With r²SCAN on HSE06 geometries, we obtain for the (B<sub>Si</sub> + Mg<sub>Si</sub>) complex in alpha-quartz SiO<sub>2</sub> in P3<sub>2</sub>21 (charge -2, spin 1/2, about C1 symmetry, nucleus: Si with 4 O at 1.59 to 1.63 Å, 3.09 Å from the atom with the most spin) a ∫(ρ↑ − ρ↓) dV over the atom's Voronoi cell of -0.001 electrons.
Calculations on a freestanding (001)-oriented monoclinic Hf<sub>0.5</sub>Zr<sub>0.5</sub>O<sub>2</sub> (P21/c) thin film with a thickness of 6 cation layers (Hf and Zr in alternate planes, with 4 H2O taken up on each face per 27 Å² cell) with one-shot HSE06 on r²SCAN+rVV10 orbitals and geometries (remark: the same calculation in r2SCAN+rVV10 missed its lab check) yield a surface energy γ (mean of both faces, relative to the crystal and free H2O at 0 K) of -0.58 J m⁻² and an energy of adsorption on the initially bare film, per H<sub>2</sub>O (negative when energetically favoured) of -0.881 eV.
With r²SCAN+rVV10, we obtain for the reaction Si-C + NH3 → Si-NH2 + H-C of one molecule with one Si-C bond in amorphous SiOCN network in which 11% of the atoms are hydrogen (simulation cell Si<sub>40</sub>O<sub>40</sub>N<sub>18</sub>C<sub>10</sub>H<sub>14</sub>) (at one 1.98 Å bond picked for a low transition state and for a low product, with the attacked Si bonded to 2 O, 1 N and 1 C, and the leaving C to 2 H and 2 Si at angles of 97°, 109° and 140° to the bond, before the molecule comes) (remark: the glass is a bond-switching model) a Bader charge on the attacked Si atom of 3.04 e and a Bader charge of the leaving carbon of -1.33 e.
Calculations on the Si–C bond-breaking reaction in NH<sub>3</sub>-assisted aqueous hydrolysis of a low-k organosilicate, modeled by the Si(OH)<sub>3</sub>-CH<sub>3</sub> cluster (3 further explicit waters, etchant at 1 mol/L, associative path) with PBE0-D3(BJ)/SMD//B3LYP-D4 (remark: this method missed its lab check) yield a Gibbs free energy of the reactant complex relative to the separated reactants at 25 °C of 8.0 kJ mol⁻¹, a Gibbs free energy difference ΔG at 25 °C of transition state 1 (Si-O formation accompanied by H transfer) with respect to the sum of the isolated reactants of 66.3 kJ mol⁻¹, a free energy of the adduct intermediate relative to the isolated reactants at 25 °C of 66.2 kJ mol⁻¹, a ΔG of TS2 vs. separated reactants (Si–C cleavage + H transfer, 25 °C) of 158.2 kJ mol⁻¹ and a free energy of the product complex with respect to the isolated reactants at 25 °C of -71.2 kJ mol⁻¹.
With DFT (r2SCAN), we obtain for a Zn atom (bonded to 4 O at 1.92 to 2.13 Å) in a-In–Ga–Zn–O with cation ratio In:Ga:Zn = 1:3:6 (defect-free, quenched sample 4) (remark: such values missed their lab check; a learned potential made the glass) a C_Q(⁶⁷Zn) of 37.4 MHz and a η<sub>Q</sub> of 0.46.
Calculations on the reaction C2H5* → H* + C2H4(g) (β-hydride elimination; the group's β H atom goes to a surface Si atom that is two bonds from its site) at the two atoms of one dimer (Si-C2H5 and Si-H) on Si(001) 2×1 surface without co-adsorbates (2.36 nm² cell) with r²SCAN+rVV10 (remark: not checked against measurements; a state with two lone dangling bonds may have a lower, spin-polarized form) yield an activation energy of 1.85 eV, a reverse barrier from the adsorbed products of 0.53 eV and an energetic span δE, max(E<sub>j</sub> − E<sub>i</sub>) with state j after state i, desorption included of 1.88 eV.
Calculations on a C atom (bonded to H and 2 C, and to Cu of the surface; one of 2 alike) of intact adsorbed MgCp2 on bare (111)-oriented copper surface (coverage 1.14 per nm²) with r²SCAN on r²SCAN+rVV10 geometries (remark: partly dissociated, with a bond stretched by over 18%; at best metastable, as a reacted form is lower) yield a ground-state Bader charge of C of -0.19 e, an atoms-in-molecules (AIM) charge on C with the core vacancy present and its charge counted of -1.27 e and a Bader electrons gained by the adsorbate upon core-hole creation (overestimates the charge transfer) of 0.55.
Calculations on oxygen interstitial defect in amorphous In-Ga-Zn oxide of metal composition In:Ga:Zn = 4:1:1 (at a site where it rests at charge 0 as a peroxide ion, with O bonded to Zn at 2.04 Å, In at 2.20 Å, In at 2.46 Å, and O bonded to In at 2.10 Å, In at 2.35 Å) with DFT (r2SCAN) (remark: a learned potential made the glass; not checked against measurements, and a related check on crystals missed; one site in one model) yield a (0/-2) defect level above the top of the valence band of 0.46 eV.
Calculations on random substitution of tungsten by silicon in WC in P-6m2 (5.9 per 100 lattice sites, or 12% of the W sites) with DFT (PBEsol) (remark: some light atoms bonded to each other) yield a root mean square deviation (RMSD) of atomic positions from the lattice sites of 0.09 Å and a largest principal strain against the perfect crystal at equal volume (in any cell, uncertain by up to 2 points) of 0.5 %.
With PBEsol ΔSCF on r²SCAN+rVV10 geometries, we obtain for a surface In atom (bonded to 3 O, and to C of the adsorbate; 0.6 Å below the adsorbate-free surface's top heavy atom) beside reacted InEt3 (split into C4H10In (on O) and C2H5 (on In)) on bare amorphous InGaZnO4 (coverage 0.86 per nm²) (remark: its lab check passed, but had no case like this; one small patch, and a learned potential made the glass; other products may be lower) an In 3d5/2 CLS relative to the substrate component of 0.03 eV.
Calculations on the reaction O-H* + Hf(MeCp)2Me2 → O-Hf(MeCp)Me2* + MeCpH (Hf(MeCp)2Me2 = dimethylbis(methylcyclopentadienyl)hafnium) at a full inhibitor layer of butanethiol (bound by BuSH + OH* → C4H9S* + H2O; 3.3 per nm²), less one molecule per cell, on amorphous HfO<sub>2</sub> with 6.7×10¹⁴ OH/cm² (1.19 nm² cell) with ωB97M-V//r²SCAN+rVV10 (remark: not checked against measurements; an unconfirmed saddle; one patch of a glass that a learned potential made) yield an apparent activation energy relative to the separated reactants of 0.36 eV, an E<sub>a</sub> from the adsorbed state of 1.38 eV and a ΔE‡ shift of the TS level by the inhibitor (inhibited − uninhibited, best site on each) of 0.27 eV.
Calculations on the splitting of surface-bound SiOC(CH<sub>3</sub>)(CHC(CH<sub>3</sub>)(O)) into surface-bound acac and one Si adatom on the (10-15) face of Ru (acac: acetylacetonate) with rev-vdW-DF2 (remark: this method missed its lab check) yield an activation energy from the adsorbed reactant of 0.64 eV.
With r²SCAN+rVV10 + transition-state theory with a kT/h prefactor, we obtain for threefold-coordinated Si with back bonds to one Ge, one O and one Si near the interface of HfO<sub>2</sub>/SiO<sub>2</sub> on Si-strained Si<sub>0.75</sub>Ge<sub>0.25</sub>(001) (0.6 Å into the Si0.75Ge0.25 from interface 1, the upper (001) face of Si0.75Ge0.25 against SiO2, total charge 0, reaction: Si-H + HCl → Si-Cl + H2) (remark: one path at one site in one model; an end point may not be fully relaxed; not checked against measurements) a log₁₀ of the forward reaction rate (s⁻¹) including zero-point energy at 125 °C of -20.1, a log₁₀ of the forward reaction rate (s⁻¹) including zero-point energy at 400 °C of -6.4, a zero-point-corrected log10 of the reverse reaction rate in s⁻¹ at 125 °C of -15.4 and a zero-point-corrected log10 of the reverse reaction rate in s⁻¹ at 400 °C of -3.6.
With DD-RSH-CAM, we obtain for interstitial Al in CaF2 in Fm-3m (remark: this charge state isn't settled) a r<sub>min</sub>(Al–F), charge state q = +3 of 1.76 Å, a r<sub>min</sub>(Al–F), charge state q = +1 of 1.89 Å, a r<sub>min</sub>(Al–F), charge state q = 0 of 1.82 Å, a r<sub>min</sub>(Al–F), charge state q = -1 of 1.90 Å, a r<sub>min</sub>(Al–Ca), charge state q = -4 of 2.56 Å and a r<sub>min</sub>(Al–Ca), charge state q = -5 of 2.64 Å.
With DFT (PBEsol), we obtain for Pd on Sc's site in L12 Al3Sc in Pm-3m (remark: not checked against measurements) a lowest eigenvalue of the elastic dipole tensor (positive for lattice expansion) of -1.7 eV, a P<sub>2</sub>, elastic dipole tensor eigenvalue with P<sub>1</sub> ≤ P<sub>2</sub> ≤ P<sub>3</sub> (positive for expansion) of -1.7 eV and a highest principal component of the elastic dipole tensor, P<sub>max</sub> (positive for expansion of the host) of 1.4 eV.
With optB88-vdW//rev-vdW-DF2, we obtain for the reaction (Cp)* → CHCHCHCHCH* on Rh(111) precovered with 9.9 O per nm² (1.01 nm² cell) (remark: the same calculation in rev-vdW-DF2 missed its lab check on clean surfaces' barriers; the layer rearranges into a higher form than its reference, and a lower one may exist; the search may have missed a lower arrangement of the layer) an activation energy from the adsorbed reactant of 1.74 eV, a reverse activation barrier from the adsorbed product of 0.19 eV and an E<sub>TS</sub>(covered) − E<sub>TS</sub>(clean), both relative to the gas phase of 1.85 eV.
With harmonic transition-state theory on optB88-vdW//rev-vdW-DF2, we obtain for CH<sub>2</sub>NH<sub>2</sub>* → CHNH<sub>2</sub>* + H* on Ni(111) (remark: the same calculation in rev-vdW-DF2 missed its lab check on barriers) a log10(k<sub>1</sub>/s⁻¹), forward step, T = 200 °C of 6.9, a log10(k<sub>1</sub>/s⁻¹), forward step, T = 300 °C of 7.9, a log10(k<sub>1</sub>/s⁻¹), forward step, T = 400 °C of 8.7 and a base-10 logarithm of the per-site reverse rate constant in s⁻¹ at 300 °C and unit coverages of 7.8.
With PBE0-D3(BJ) on r²SCAN+rVV10 geometries, we obtain for the reaction Si-H + H2 → Si-H + H2 of one molecule with one Si-H bond in Si<sub>40</sub>C<sub>44</sub>H<sub>60</sub> model of a-SiC:H at 42 at% H (at one 1.5 Å bond picked as typical, with the attacked Si bonded to 1 H and 3 C, and the leaving H to 1 Si) (remark: the glass is a bond-switching model) a calculated zone-centre energy gap of the cell prior to the molecule's arrival of 4.32 eV, a calculated band gap E<sub>g</sub> of the simulation cell (Γ point, pre-reactive complex) of 4.31 eV, a calculated supercell bandgap at the Γ point in the transition state of 4.33 eV and a calculated Γ-point band gap of the product supercell of 4.32 eV.
Calculations on the gas-phase dissociative ionization e⁻ + GaH2(OtBu) → GaH2 + OtBu⁺ (rearranged) + 2 e⁻ with PBE0-D3(BJ)//ωB97X-D3(BJ) (remark: not checked against measurements) yield an E<sub>th</sub> (thermochemical, 0 K) of 9.79 eV.
With LAK ΔSCF on r²SCAN geometries, we obtain for a Zn atom (neighbours O at 1.93, 2.00 and 2.04 Å; H at 1.67 Å; nearest metal Zn at 2.66 Å; 1.67 Å from the defect) at an O vacancy holding one H (charge +1; as H on metal; the missing O was bonded to 2 In and 2 Zn; nearest metals Zn at 1.9 Å, In at 2.1 Å, In at 2.9 Å, Zn at 3.1 Å and Ga at 3.1 Å) in a-In–Ga–Zn–O with cation ratio In:Ga:Zn = 3:1:2 (remark: not checked against measurements; a learned potential made the glass; without the cell's charged background, about 0.2 eV higher per unit of positive charge) a Zn 2p chemical shift in binding energy, referenced to the average of all Zn sites in the defect-free film of 0.18 eV.
Calculations on the sixth transition state in the aqueous cleavage of the Si-N bond of Si(NH2)3-N(SiH3)2 (a cluster model of silicon nitride) by acid hydrolysis with H3O⁺ (3 further explicit waters, etchant at 1 mol/L, associative path; at this point: Si-N breaks) with B3LYP-D4/C-PCM yield an internuclear distance of the scissile Si–N bond to the leaving group of 2.546 Å and an absolute value of the imaginary frequency of 108 cm⁻¹.
With ωB97M-V//ωB97X-D3(BJ), we obtain for the gas-phase dissociative electron attachment e⁻ + SiMe2I2 → SiMeI2⁻ + CH3 (remark: not checked against measurements) an E<sub>th</sub> (thermochemical, 0 K) of 1.14 eV.
Calculations on Mn_Se in free-standing monolayer 2H-WSe<sub>2</sub> with hybrid DFT (HSE06) (remark: such values missed their lab check) yield a (+1/0) defect level above the top of the valence band of 0.11 eV, a (+1/0) defect level below the bottom of the conduction band of 1.96 eV, a CTL (+1/0) w.r.t. vacuum of -5.36 eV, a (0/-1) defect level above the top of the valence band of 1.87 eV, a (0/-1) defect level below the bottom of the conduction band of 0.21 eV and a CTL (0/-1) w.r.t. vacuum of -3.61 eV.
With transition-state theory on HSE06-D3(BJ)//r²SCAN+rVV10, we obtain for the reaction SiMe3(NMe2) → SiMe3* + NMe2* (SiMe3(NMe2) = (dimethylamino)trimethylsilane) on F-terminated amorphous Al<sub>2</sub>O<sub>3</sub> (7.2 F nm⁻²) (1.11 nm² cell, gas at 10 Pa) (remark: r2SCAN+rVV10 missed its lab check on sticking probabilities; a product has no bond to the surface, and might desorb; one patch of a glass that a learned potential made; the product can fall back, so it assumes a further step that takes 1 s; the slab has a lower form; with estimated vibrations) a log₁₀ of the net reaction rate per surface site (s⁻¹) at 150 °C, side reactions ignored of -12.3, a log₁₀ of the net reaction rate per surface site (s⁻¹) at 250 °C, side reactions ignored of -8.5, a log₁₀ of the net reaction rate per surface site (s⁻¹) at 350 °C, side reactions ignored of -8.4 and a log₁₀ of the net reaction rate per surface site (s⁻¹) at 450 °C, side reactions ignored of -9.3.
Calculations on random substitution of nitrogen by hydrogen in Ta<sub>2</sub>N in P-3m1 (12.1 per 100 lattice sites, or 36% of the N sites) with LDA on PBEsol geometries (remark: a cell changed shape, which a film might not allow) yield a density of states at the Fermi level of 0.41 states/(eV atom).
With r²SCAN-D4//ωB97X-D3(BJ), we obtain for the gas-phase dissociative ionization e⁻ + 1,4-C6H4F2 → C6H4F⁺ (SMILES Fc1cc[c]cc1) + F + 2 e⁻ (parent molecule: 1,4-difluorobenzene) an E<sub>th</sub> (thermochemical, 0 K) of 13.90 eV.
Calculations on HF adsorbed on Mo(110) with detailed balance with unit sticking on r²SCAN+rVV10//rev-vdW-DF2 (remark: the same calculation in rev-vdW-DF2 missed its lab check on binding energies) yield a common logarithm of the desorption rate coefficient k<sub>des</sub> in s⁻¹ at 200 °C of 9.9, a common logarithm of the desorption rate coefficient k<sub>des</sub> in s⁻¹ at 300 °C of 10.6 and a common logarithm of the desorption rate coefficient k<sub>des</sub> in s⁻¹ at 400 °C of 11.0.
With RPBE//r²SCAN+rVV10, we obtain for the reaction In* + GaCl3(g) → [1 Ga in In's place]* + InCl3(g) at a top In atom (originally bonded to 5 O) on clean (111) surface of bixbyite In<sub>2</sub>O<sub>3</sub> (1.78 nm² cell) (remark: not checked against measurements) an energy of reaction for the conversion of 0.04 eV.
With ωB97M-V/C-PCM//B3LYP-D4, we obtain for HCl-induced splitting of GeF<sub>3</sub>-OGe(OH)<sub>3</sub> (GeO<sub>2</sub> model cluster) at its Ge–O bond under aqueous conditions (3 further explicit waters, etchant at 1 mol/L, its parts already together, associative path) (remark: this method missed its lab check) a Gibbs free energy of the reactant complex relative to the separated reactants at 25 °C of 13.4 kJ mol⁻¹, a Gibbs free energy at 25 °C of adduct intermediate Int1 referenced to the infinitely separated reactants of 2.2 kJ mol⁻¹, a Gibbs free energy of TS2 (Ge–Cl bond formation) relative to the separated reactants at 25 °C of -2.4 kJ mol⁻¹, a ΔG of the second intermediate vs. separated reactants (adduct, 25 °C) of -30.4 kJ mol⁻¹, a relative Gibbs energy of intermediate 3 (adduct, 25 °C, separated reactants = 0) of -40.7 kJ mol⁻¹ and a fourth transition-state free energy with respect to infinitely separated reactants (hydrogen transfer, 25 °C) of -20.0 kJ mol⁻¹.
Calculations on the etch step (*Ge)SiCl3 + *Ge-Cl → *Ge-*Ge + SiCl4(g), where the two that stay were already bonded before the step (SiCl4 leaving, with a neighbour's Cl; once the site has reacted with 2 HCl) on Cl/Si<sub>0.5</sub>Ge<sub>0.5</sub>(100)-(2×1) at a coverage of one Cl on each dimer atom (at the Si that starts bonded to Cl at 2.03, Cl at 2.03, Cl at 2.04 and Ge at 2.43 Å, whose 2.43 Å bond breaks, 1.22 nm² cell) with HSE06-D3(BJ)//r²SCAN+rVV10 (remark: r2SCAN+rVV10 missed its lab check on barriers; includes the strain of a crowded layer; may include the relief of strain in an etched pit; one random arrangement of the alloy) yield a reverse barrier from the adsorbed products of 0.91 eV.
With RPBE, we obtain for an ordered alloy with Sn substituting for 1 of 8 Ge atoms in Ge in Fd-3m (neutral Ge7Sn cell of symmetry P-43m, in tension along [111], other stresses relaxed) a true tensile stress σ at ε = 15% of 9.65 GPa, a true tensile stress σ at ε = 16.2% of 9.69 GPa, a true tensile stress σ at ε = 17.5% of 9.65 GPa, a true tensile stress σ at ε = 20% of 9.50 GPa and a true tensile stress σ at ε = 22.5% of 7.71 GPa.
With a mean-field microkinetic model on RPBE//rev-vdW-DF2 (worse than guessing on published processes), we obtain for thermal ALD of IrSi on Si-terminated IrSi(011) (axes b < a < c) from IrCl3, then SiHCl3, then H2 (doses: 10 Pa for 2 s then 100 Pa for 10 s then 100 Pa for 10 s, with 5 s purges) (remark: this model missed its lab check; growth from the precursor alone may be false; some by-products' volatility is assumed; saturation is unsure, as dense layers rebuild the surface; unlimited, CVD-like growth from an endless supply of gas, off the film's composition) a net growth per cycle of iridium at a deposition temperature of 100 °C of 0.60 atoms/nm², a net growth per cycle of silicon at a deposition temperature of 100 °C of 0.00 atoms/nm², a net growth per cycle of iridium at a deposition temperature of 200 °C of 170 atoms/nm², a net growth per cycle of silicon at a deposition temperature of 200 °C of 0.030 atoms/nm², a net growth per cycle of iridium at a deposition temperature of 300 °C of 9400 atoms/nm² and a net growth per cycle of silicon at a deposition temperature of 300 °C of 0.17 atoms/nm².